Calculated properties

hcp copper, +0.8% biaxial strain parallel to (0001) / DFT (PBEsol) / ε⊥ (normal to the (0001) plane) -0.529 %